{"formula": "CrSbO4", "sg": "I41md", "xc": "r²SCAN+U", "B0 [GPa]": 218}